First-principles data

formula	space group	case	theory	remark	surface energy per unit area [J m⁻²]	measured
NiCoSi (100) surface	Pmn21, no. 31	thickness t = 3.7 Å	r2SCAN	doubtful: it includes the strain energy of another functional's geometry	2.45	-
PdSeS (001) surface	P21/c, no. 14	thickness t = 5.7 Å	PBEsol	-	0.69	-
perovskite MgNaF3 (100) surface	Pnma, no. 62	thickness t = 8.2 Å	PBE	doubtful: it includes the strain energy of another functional's geometry	0.71	-
YAuS2 (11-20) surface	P3m1, no. 156	thickness t = 11.0 Å	PBE	doubtful: the cells may differ in a second way, such as a distortion that only some of them made, so their differences needn't come from the stated change	0.15	-
BiCuAu (100) surface	P4/nmm, no. 129	thickness t = 8.4 Å	PBE	doubtful: it includes the strain energy of another functional's geometry	0.55	-
MnNiTe2	P-3m1	(10-10) surface, 13.9 Å film	MS2	doubtful: it includes the strain energy of another functional's geometry	0.45	-
InBP2 (11-20) surface	R3m, no. 160	thickness t = 7.3 Å	r2SCAN+rVV10	doubtful: it includes the strain energy of another functional's geometry	0.37	-
Ga3P2Sb (11-20) surface	P3m1, no. 156	thickness t = 4.0 Å	PET-MAD-S 1.6 (machine-learned potential)	-	0.53	-
ZnGaInO4 (11-20) surface	R3m, no. 160	thickness t = 8.3 Å	PBEsol+D3(BJ)	doubtful: it includes the strain energy of another functional's geometry	1.57	-
Co	Fm-3m	(111) surface, 8.1 Å film	PBE	-	2.06	Co (Fm-3m): mean surface energy 1.95 J/m² (solid at melting point)
Ni3Fe2Mn (001) surface	P2/m, no. 10	thickness t = 6.1 Å	PBEsol	-	2.53	-
orthorhombic RuB2 (100) surface	-	thickness t = 4.3 Å	r2SCAN	-	2.85	-